Computed values

We ran r2SCAN+rVV10 on Rb2CuVSe4 (Fddd) and found that its formation energy is -1.06 eV/atom.

When ScHfTaO6 (Cc) is calculated with DFT-PBE, the formation energy is -3.27 eV/atom.